DFT results

We ran BLYP on Al4P2AsSb (space group Pmm2) and found that its electron band mass is 0.20 m_0. We ran RPBE on LiZnP (space group F-43m) and found that its electron band mass is 0.13 m_0. We ran DFT-PBE on SnSi4C5 (space group Imm2) and found that its electron band mass is 0.30 m_0. We ran TPSS on Ba2WTeO8 (space group I-4) and found that its electron band mass is 0.98 m_0. When SnPbGe2Si20 (space group P1) is calculated with DFT-PBE (remark: doubtful: the gap is so narrow that the bands may be inverted), the electron band mass is 0.28 m_0. We ran DFT-PBE on ordered AlSb0.25P0.25As0.5 (space group Pm) and found that its electron band mass is 0.16 m_0. We ran rev-vdW-DF2 on ordered W0.5Mo0.5Te2 (space group C2/m) (remark: doubtful) and found that its electron band mass is 0.47 m_0. We ran DFT-PBEsol on ordered Sc0.5In0.5N (space group C2/m) and found that its electron band mass is 0.59 m_0. We ran DFT-PBE on ScIn2Y3Al6N12 (space group P31m) and found that its electron band mass is 0.26 m_0. When SnSSe (space group Pm) is calculated with PBE+D3, the electron band mass is 0.53 m_0. When TiSiN2O (space group Cc) is calculated with DFT (LDA) (remark: doubtful), the electron band mass is 3.61 m_0. We ran DFT (LDA) on an isolated sheet of alpha-zirconium nitride bromide (layer number N = 1) and found that its electron band mass is 0.29 m_0.